{"compound": "Rh5Zn4Al", "space_group": "P4/mmm", "method": "DFT (r2SCAN)", "interband ε2 (3 eV)": 12, "interband ε2 (5 eV)": 4.4}
{"compound": "MgCoNiGa", "space_group": "F-43m", "method": "DFT (r2SCAN)", "interband ε2 (3 eV)": 8.5, "interband ε2 (5 eV)": 8.5}
{"compound": "Sc3Cu3Ge2Si", "space_group": "P-62m, no. 189", "method": "DFT (r2SCAN)", "interband ε2 (0.5 eV)": 22, "interband ε2 (0.75 eV)": 25, "interband ε2 (1 eV)": 28, "interband ε2 (1.25 eV)": 27, "interband ε2 (1.5 eV)": 22, "interband ε2 (2 eV)": 18}
{"compound": "LiBaGe2", "space_group": "Pnma", "method": "DFT (r2SCAN)", "interband ε2 (0.5 eV)": 7.6, "interband ε2 (0.75 eV)": 4.9, "interband ε2 (1 eV)": 4.2, "interband ε2 (1.25 eV)": 6.7, "interband ε2 (1.5 eV)": 10, "interband ε2 (2 eV)": 8.4}
{"compound": "hafnium iron carbide (HfFeC)", "space_group": "P-62m, no. 189", "method": "DFT (r2SCAN)", "interband ε2 (0.5 eV)": 35, "interband ε2 (0.75 eV)": 25, "interband ε2 (1 eV)": 26, "interband ε2 (1.25 eV)": 23, "interband ε2 (1.5 eV)": 19, "interband ε2 (2 eV)": 16}
{"compound": "intermetallic Mg4HfPd5", "space_group": "P4/mmm, no. 123", "method": "DFT (r2SCAN)", "interband ε2 (0.5 eV)": 93, "interband ε2 (0.75 eV)": 33, "interband ε2 (1 eV)": 17, "interband ε2 (1.25 eV)": 11, "interband ε2 (1.5 eV)": 7.8, "interband ε2 (2 eV)": 8.5}
{"compound": "ThCr2Ge2", "space_group": "I4/mmm", "method": "DFT (r2SCAN)", "interband ε2 (3 eV)": 14, "interband ε2 (5 eV)": 11}
{"compound": "titanium niobium telluride (Ti2NbTe)", "space_group": "P4/mmm, no. 123", "method": "DFT (r2SCAN)", "interband ε2 (0.5 eV)": 34, "interband ε2 (0.75 eV)": 41, "interband ε2 (1 eV)": 42, "interband ε2 (1.25 eV)": 41, "interband ε2 (1.5 eV)": 31, "interband ε2 (2 eV)": 19}
{"compound": "MgCu2-type ErAl2", "method": "DFT (r2SCAN)", "interband ε2 (0.5 eV)": 57, "interband ε2 (0.75 eV)": 34, "interband ε2 (1 eV)": 24, "interband ε2 (1.25 eV)": 24, "interband ε2 (1.5 eV)": 32, "interband ε2 (2 eV)": 38}
{"compound": "intermetallic La2Ag4Al5", "space_group": "Immm, no. 71", "method": "DFT (r2SCAN)", "interband ε2 (0.5 eV)": 50, "interband ε2 (0.75 eV)": 48, "interband ε2 (1 eV)": 45, "interband ε2 (1.25 eV)": 34, "interband ε2 (1.5 eV)": 24, "interband ε2 (2 eV)": 22}
{"compound": "zinc scandium selenide (ZnSc5Se4)", "space_group": "I4/m, no. 87", "method": "DFT (r2SCAN)", "interband ε2 (0.5 eV)": 38, "interband ε2 (0.75 eV)": 28, "interband ε2 (1 eV)": 27, "interband ε2 (1.25 eV)": 23, "interband ε2 (1.5 eV)": 15, "interband ε2 (2 eV)": 10}
{"compound": "intermetallic YAgAl2", "space_group": "Cmcm, no. 63", "method": "DFT (r2SCAN)", "interband ε2 (0.5 eV)": 16, "interband ε2 (0.75 eV)": 35, "interband ε2 (1 eV)": 33, "interband ε2 (1.25 eV)": 24, "interband ε2 (1.5 eV)": 23, "interband ε2 (2 eV)": 26}
{"compound": "CaPtIn6", "space_group": "P4/mmm", "method": "DFT (r2SCAN)", "interband ε2 (0.5 eV)": 66, "interband ε2 (0.75 eV)": 37, "interband ε2 (1 eV)": 26, "interband ε2 (1.25 eV)": 27, "interband ε2 (1.5 eV)": 26, "interband ε2 (2 eV)": 31}
{"compound": "intermetallic CaMgAl", "space_group": "Pmmn, no. 59", "method": "DFT (r2SCAN)", "interband ε2 (0.5 eV)": 32, "interband ε2 (0.75 eV)": 21, "interband ε2 (1 eV)": 36, "interband ε2 (1.25 eV)": 36, "interband ε2 (1.5 eV)": 33, "interband ε2 (2 eV)": 14}
{"compound": "Nb4W5", "space_group": "I4/mmm", "method": "DFT (r2SCAN)", "interband ε2 (0.5 eV)": 79, "interband ε2 (0.75 eV)": 50, "interband ε2 (1 eV)": 36, "interband ε2 (1.25 eV)": 29, "interband ε2 (1.5 eV)": 26, "interband ε2 (2 eV)": 23}
{"compound": "intermetallic Zr4IrPd", "space_group": "P4/mcc, no. 124", "method": "DFT (r2SCAN)", "interband ε2 (0.5 eV)": 121, "interband ε2 (0.75 eV)": 74, "interband ε2 (1 eV)": 48, "interband ε2 (1.25 eV)": 40, "interband ε2 (1.5 eV)": 30, "interband ε2 (2 eV)": 23}
{"compound": "intermetallic Sc3Cu2Zn7", "space_group": "R-3m, no. 166", "method": "DFT (r2SCAN)", "interband ε2 (3 eV)": 11, "interband ε2 (5 eV)": 11}
{"compound": "ordered In0.875Ga0.125", "space_group": "Fm-3m, no. 225", "method": "DFT (r2SCAN)", "interband ε2 (3 eV)": 4.4, "interband ε2 (5 eV)": 0.92}
{"compound": "intermetallic CaLaCu2", "space_group": "Fm-3m, no. 225", "method": "DFT (r2SCAN)", "interband ε2 (0.5 eV)": 57, "interband ε2 (0.75 eV)": 54, "interband ε2 (1 eV)": 24, "interband ε2 (1.25 eV)": 13, "interband ε2 (1.5 eV)": 9.1, "interband ε2 (2 eV)": 7.6}
{"compound": "intermetallic Sc3Zr2Al3", "space_group": "Immm, no. 71", "method": "DFT (r2SCAN)", "interband ε2 (3 eV)": 12, "interband ε2 (5 eV)": 8.0}
{"compound": "ScRh3Ga2", "space_group": "Cmmm", "method": "DFT (r2SCAN)", "interband ε2 (3 eV)": 15, "interband ε2 (5 eV)": 14}
{"compound": "La2YScTe4", "space_group": "P2/m", "method": "r2SCAN+rVV10", "interband ε2 (3 eV)": 2.8, "interband ε2 (5 eV)": 9.4}
{"compound": "intermetallic PaBe13", "space_group": "Fm-3c, no. 226", "method": "DFT (r2SCAN)", "interband ε2 (0.5 eV)": 70, "interband ε2 (0.75 eV)": 50, "interband ε2 (1 eV)": 41, "interband ε2 (1.25 eV)": 20, "interband ε2 (1.5 eV)": 15, "interband ε2 (2 eV)": 22}
{"compound": "intermetallic MoRh2Al8", "space_group": "Immm, no. 71", "method": "DFT (r2SCAN)", "interband ε2 (3 eV)": 18, "interband ε2 (5 eV)": 16}
{"compound": "titanium platinum silicide (TiPt7Si2)", "space_group": "I4/mmm, no. 139", "method": "DFT (r2SCAN)", "interband ε2 (3 eV)": 20, "interband ε2 (5 eV)": 7.8}
{"compound": "Sn6AsSe3S2", "space_group": "C2/m, no. 12", "method": "r2SCAN+rVV10", "interband ε2 (3 eV)": 18, "interband ε2 (5 eV)": 4.9}
{"compound": "intermetallic Sr2Ag2Al3", "space_group": "C2/m, no. 12", "method": "DFT (r2SCAN)", "interband ε2 (3 eV)": 9.7, "interband ε2 (5 eV)": 3.6}
{"compound": "yttrium zirconium indium nitride (YZr2InN)", "space_group": "P4/mmm, no. 123", "method": "DFT (r2SCAN)", "interband ε2 (3 eV)": 14, "interband ε2 (5 eV)": 7.0}
{"compound": "intermetallic NiAuZn", "space_group": "Cm, no. 8", "method": "DFT (r2SCAN)", "interband ε2 (0.5 eV)": 59, "interband ε2 (0.75 eV)": 56, "interband ε2 (1 eV)": 49, "interband ε2 (1.25 eV)": 31, "interband ε2 (1.5 eV)": 24, "interband ε2 (2 eV)": 18}
{"compound": "intermetallic Y3Ir", "space_group": "Pnma, no. 62", "method": "DFT (r2SCAN)", "interband ε2 (0.5 eV)": 73, "interband ε2 (0.75 eV)": 42, "interband ε2 (1 eV)": 30, "interband ε2 (1.25 eV)": 21, "interband ε2 (1.5 eV)": 20, "interband ε2 (2 eV)": 15}
{"compound": "intermetallic La2Mg4IrAu", "space_group": "Amm2, no. 38", "method": "DFT (r2SCAN)", "interband ε2 (3 eV)": 11, "interband ε2 (5 eV)": 4.9}
{"compound": "CrAgAu6", "space_group": "P4/mmm", "method": "DFT (r2SCAN)", "interband ε2 (3 eV)": 8.1, "interband ε2 (5 eV)": 5.3}